First-principles data

We ran r²SCAN on the (101̄0) surface plane of 2H-CSi (P6₃mc) (slab thickness 8.0 Å, H-passivated) (remark: doubtful: it includes the strain energy of another functional's geometry) and found that its γ (relative to bulk and molecular H₂) is -0.002 J/m^2. We ran rSCAN on the (0001) surface plane of 4H-Ge (slab thickness 6.7 Å, H-passivated) (remark: doubtful: it includes the strain energy of another functional's geometry) and found that its γ (relative to bulk and molecular H₂) is 0.260 J/m^2. When the (112̄0) surface plane of ordered Si₀.₅Ge₀.₅ (P3m1) (slab thickness 4.0 Å, H-passivated) is calculated with LDA, the γ (relative to bulk and molecular H₂) is 0.170 J/m^2. When the (101̄0) surface plane of hexagonal diamond Si (P6₃/mmc) (slab thickness 10.0 Å, H-passivated) is calculated with GGA-PBEsol (remark: doubtful: it includes the strain energy of another functional's geometry), the γ (relative to bulk and molecular H₂) is 0.176 J/m^2.